First-principles data

At the r2SCAN meta-GGA level, Ir3InB (space group R-3m, no. 166) shows a lattice parameter a of 5.625 Å, a c of 15.90 Å, a D_calc of 16.06 g/cm3 and a mean nearest-neighbor separation of 2.277 Å.
At the r2SCAN meta-GGA level, copper(I) dicyanamide (space group Pnma, no. 62) (+2% equibiaxial strain in (001)) shows a me* of 0.58 m0.